Computed values

## NaCl-type zinc monosulfide
PET-MAD-S 1.6 (machine-learned potential) results
energy relative to the zinc blende structure: 312.0 meV/atom